HfSnC6 (P63mc) was studied in r2SCAN, of the electrons alone, at long wavelengths, where its birefringence equals 0.246 and its refractive index equals 2.533.

Within r2SCAN, rhombohedral PbZrO₃ (lead zirconate) (R3c) (remark: with spin-orbit coupling) is found to have an energy above competing phases of 48 meV/atom.

Within r2SCAN, rhombohedral K₃Ba₂P (R3̄m) (remark: the magnetic order is undecided) is found to have a net moment of 0.1 μB/atom.

Within HSE06, tetragonal Zn₄SiO₆ (I4̄2d) is found to have a net moment of 0.0 μB/atom.

orthorhombic MgIn₂SnN₄ (Pmn2₁) was studied in r2SCAN, where its density equals 6.03 g/cm³, its energy above competing phases equals 2 meV/atom and its cohesive energy equals 3.91 eV/atom.

orthorhombic SOF₂ (thionyl fluoride) (Pmn2₁) was studied in a learned potential, on a structure that the potential relaxed and DFT didn't, where its volume by a learned potential, on a structure that it relaxed and DFT didn't equals 16.16 Å³ per atom, its formation energy by a learned potential, on a structure that it relaxed and DFT didn't equals -1.631 eV per atom and its energy above rivals by a learned potential, on a structure that it relaxed and DFT didn't equals 6 meV per atom.

tetragonal ZnGaAlS₄ (I4̄) was studied in r2SCAN, where its net moment equals 0.0 μB/atom.

Within r2SCAN+rVV10, MgCdSb4 (F222) (temperature: 300) is found to have a lattice thermal conductivity in its best direction at 300 K by the Boltzmann equation in r2SCAN of 2.93 W/(m K), a mean lattice thermal conductivity with one isotope of each element at 300 K by the Boltzmann equation in r2SCAN of 2.40 W/(m K), a share of the heat-carrying phonons' scattering that is by four-phonon collisions at 300 K by the Boltzmann equation in r2SCAN of 13.7 %, a free path beyond which half of the heat is carried at 300 K by the Boltzmann equation in r2SCAN of 50.0 nm, a lattice thermal conductivity along a at 300 K by the Boltzmann equation in r2SCAN of 1.68 W/(m K) and a lattice thermal conductivity along b at 300 K by the Boltzmann equation in r2SCAN of 2.52 W/(m K).

Within r2SCAN, Hf3TaC4 (R-3m) is found to have a shear modulus of 213 GPa and a Young's modulus of 504 GPa.

Within Boltzmann equation in r2SCAN+U, orthorhombic VF₂ (vanadium(II) fluoride) (Pmn2₁) (temperature: 300) (remark: without scattering by spins) is found to have a mean lattice thermal conductivity at 300 K by the Boltzmann equation in r2SCAN+U of 7.95 W/(m K).

tetragonal Os₄AlSi₃ (P4/mmm) was studied in PBEsol, where its energy of formation equals -0.4 eV/atom.

Within Boltzmann equation in r2SCAN+rVV10, tetragonal CuBe₂GaSe₄ (I4̄) (temperature: 300) is found to have a mean lattice thermal conductivity in r2SCAN with dispersion forces at 300 K of 15.7 W/(m K), a lattice thermal conductivity in its worst direction at 300 K by the Boltzmann equation in r2SCAN of 15.61 W/(m K), a ratio of the best direction's lattice thermal conductivity to the worst's at 300 K by the Boltzmann equation in r2SCAN of 1.01, a mean width of the phonons, as a share of their frequency, at 300 K by the Boltzmann equation in r2SCAN of 0.72 % and a share of the lattice thermal conductivity that is tunnelling between modes at 300 K by the Boltzmann equation in r2SCAN of 0.51 %.

Within r2SCAN, rhombohedral KPbInMoO₆ (R3) is found to have a density of 6.91 g/cm³, an energy above competing phases of 95 meV/atom and a cohesive energy of 4.74 eV/atom.

Within r2SCAN, orthorhombic Rh₂Sb (Pnma) is found to have a spin polarisation of the current, negative for the minority spin of 0.00 %, a lowest plasma frequency of any direction of 2.13 eV, a highest plasma frequency of any direction of 2.74 eV, a resistivity times mean free path of 21.7 10⁻¹⁶ Ω m², a resistivity times mean free path, along the best axis of 18.1 10⁻¹⁶ Ω m² and a resistivity times mean free path, along the worst axis of 27.9 10⁻¹⁶ Ω m².

Within PBEsol, monoclinic Y₄ZrRuRhN (C2) is found to have a phonon-limited resistivity at 300 K along the best direction of 125.63 μΩ cm, a ratio of the highest to the lowest resistivity by direction of 2.16, a phonon-limited resistivity at 77 K by Ziman's formula of 28.81 μΩ cm, a rise of the phonon-limited resistivity with temperature at 300 K of 0.358 % per K, a Drude lifetime of the electrons at 300 K of 8.9 fs and a plasma energy in PBEsol of 1.83 eV.

Within phonons at Γ and the response to a field (r2SCAN+rVV10), monoclinic TlCuHfTe₃ (P2₁/m) (temperature: 600, bands: hse06, carriers: electrons, doping: 19) is found to have a static permittivity, as AMSET was given it of 26.5 and a polar phonon's effective energy of 12 meV.